Computed values

rhombohedral Bi2CdK2Rb2 (R-3m), -1% (10-10) biaxial strain | DFT (r2SCAN) | strain energy: 0.929 meV/atom | average in-plane stress (σxx + σyy)/2 (tensile > 0): -0.269 GPa